Computed values

| Formula | Symmetry | Theory | Remark | E_form [eV per atom] |
|---|---|---|---|---|
| CaAu2GaGe | P4/nmm | HSE06 | doubtful: it includes the strain energy of another functional's geometry | -0.50 |
| ZrTi2N3 | C2/m | r²SCAN | - | -1.93 |